crystal	space group	method	result
Y5ScAu6	Immm	r2SCAN	unscreened Drude plasma frequency ħω_p 4.60 eV; minimum Drude plasma frequency over polarization directions 4.55 eV; lowest-energy plasmon 12.06 eV; plasmonic quality factor −ε1/ε2 at 633 nm 0.47; solar absorptance αs (opaque) 39 %; luminous transmittance T_lum for a 10 nm thin film 52 %
Ba2Zn5Ge3	Ibam, no. 72	r2SCAN	unscreened Drude plasma frequency ħω_p 3.29 eV; minimum Drude plasma frequency over polarization directions 2.70 eV; lowest-energy plasmon 11.76 eV; solar absorptance αs (opaque) 45 %; luminous transmittance T_lum for a 10 nm thin film 21 %; spectral width of the indefinite-permittivity range 0.00 eV